Simulation summary

[DD-RSH-CAM] ZrSiO4 in I41/amd, Er on Zr's site (remark: a lower state may be missing; a further charge may be stable; this method missed its lab check): minimum stable charge q_min = -1 e